Computed values

## Ta2NbGe6 in C222
DFT (PBEsol) results
electronic density of states near the Fermi level (within about 0.2 eV): 0.388 states/eV per atom